Simulation summary

PET-OMat-S (machine-learned potential) run on monoclinic CuCo₂CrO₄ [C2/m, #12], +1% (001) biaxial strain, out-of-plane dimension fixed finished: energy relative to the unstrained cell = 2.712 meV/atom, mean in-plane stress, positive in tension = 4.132 GPa
GFN1-xTB (tight binding) run on trigonal Al₂PAs [P3m1, #156], -4.5% (112̄0) biaxial strain, out-of-plane dimension fixed finished: energy relative to the unstrained cell = 47.35 meV/atom, mean in-plane stress, positive in tension = -7.968 GPa
MACE-MPA-0 (machine-learned potential) run on rhombohedral Hf₂Zr₂C₃N [R3m, #160], +1% uniaxial deformation along [0001] finished: energy relative to the unstrained cell = 1.728 meV/atom, uniaxial stress, positive in tension = 4.375 GPa
PET-MAD-S 1.6+D3(BJ) (machine-learned potential) run on trigonal In₃GaSe₃S [P3m1, #156], (0001) in-plane biaxial strain of -1% finished: energy relative to the unstrained cell = 1.673 meV/atom, mean in-plane stress, positive in tension = -1.002 GPa
SevenNet-l3i5 (machine-learned potential) run on tetragonal Ni₆AlGe [P4/mmm, #123], +2.4% shear deformation between [001] and [110] finished: energy relative to the unstrained cell = 2.066 meV/atom, shear stress = 2.442 GPa
DFT-PBEsol run on rhombohedral Ag₂Li₂Ta₃NbO₁₂ [R3, #146], +1.6% (0001) biaxial strain, out-of-plane dimension fixed finished: energy relative to the unstrained cell = 4.473 meV/atom, mean in-plane stress, positive in tension = 4.207 GPa
DFT (LDA) run on trigonal GeY₂Sb₂Te₇ [P3m1, #156], (0001) in-plane biaxial strain of -1.5% finished: energy relative to the unstrained cell = 3.628 meV/atom, mean in-plane stress, positive in tension = -1.300 GPa
EAM (force field) run on trigonal Co₄Cu₃Al₇ [P3m1, #156], -0.8% uniaxial deformation along [112̄0] (remark: doubtful: it relaxed to a cell whose proportions differ from the given one's by over 8%) finished: energy relative to the unstrained cell = 0.239 meV/atom, uniaxial stress, positive in tension = -0.693 GPa